Computed values

compound  symmetry  case  method  remark  surface energy [J/m²]
tetragonal HfPd2Si2  I4/mmm  (100)-oriented surface, film 7.8 angstroms in thickness  DFT (PBEsol)  -  2.0
monoclinic In2Ga2S3Se3  C2  (100)-oriented surface, film 4.8 angstroms in thickness  PET-OMAD-S (machine-learned potential)  -  0.3
tetragonal Y5RhPd4  P4/mmm  (110)-oriented surface, film 7.3 angstroms in thickness  PET-OMat-S (machine-learned potential)  -  1.0
monoclinic Ca3Ga2Ge4  C2/m  (010)-oriented surface, film 4.1 angstroms in thickness  DFT (LDA)  doubtful: it includes the strain energy of another functional's geometry  1.0
orthorhombic Mg2YNi  Cmcm  (001)-oriented surface, film 12.3 angstroms in thickness  r2SCAN+rVV10  doubtful: it includes the strain energy of another functional's geometry  1.1
AlTiSiN  P63mc  (11-20) surface, 4.2 Å film  MACE-MPA-0 (machine-learned potential)  doubtful: the cells may differ in a second way, such as a distortion that only some of them made, so their differences needn't come from the stated change  1.0
tetragonal ScAlN2  P4/nmm  (100)-oriented surface, film 12.3 angstroms in thickness  DFT (r2SCAN)  -  2.6
LiPdH  P4/mmm  (110) surface, 9.7 Å film  DFT (PBEsol)  -  1.1
orthorhombic Rb5ClI4  Immm  (010)-oriented surface, film 10.8 angstroms in thickness  DFT (PBEsol)  -  0.1
monoclinic Ag3Al  C2/m  (100)-oriented surface, film 10.0 angstroms in thickness  PBEsol+D3(BJ)  doubtful: it includes the strain energy of another functional's geometry  1.8
orthorhombic Y3RhPd2InSn2  Amm2  (110)-oriented surface, film 7.1 angstroms in thickness  SevenNet-0 (machine-learned potential)  -  1.1
trigonal Co2In3  P-3m1  (10-10)-oriented surface, film 11.3 angstroms in thickness  PET-OMat-S (machine-learned potential)  -  1.2